DFT results

Compound, Case, Method, Remark, E_seg relative to a substitutional site in bulk NiAl (negative if bound) [eV]
P substituting for Ni at the Σ3 (112)[1-10] symmetric tilt grain boundary in CsCl-type NiAl, "substituting on the most compressed Ni site, one solute atom per 0.80 nm²", r²SCAN, not checked against measurements, 0.14